First-principles data

Crystal; Symmetry; Method; Result
SrAg2SnSeS3; P1; r2SCAN + SOC; "valence-band spin-splitting energy 0.00 meV; conduction-band spin splitting 0.00 meV; coefficient α of the linear-in-k spin splitting in the conduction band 0.09 eV Å"
Cs2U3WO12; C2/m; r2SCAN+U shifted to the HSE06 gap; "refractive index n for 589 nm light polarised at 10° to the c axis 2.04; refractive index (589 nm, nearly ⊥ bc plane) 2.05; index of refraction for b-polarized light (589 nm) 2.06"
Ca2Zn3Bi4; Cmce; r2SCAN+rVV10; interband ε2 averaged over 800–2500 nm 22
Zr3Ni8Zn; R3m; r²SCAN; "spectral width of the hyperbolic regime 0.00 eV; interband ε2 averaged over 800–2500 nm 58"